According to DFT-LDA, a neutral Sr vacancy in SrAg2Si2 (I4/mmm, No. 139) (calculated in a cell of 25 atoms) has a density of states within about 0.4 eV of the Fermi level of 0.366 states/eV per atom.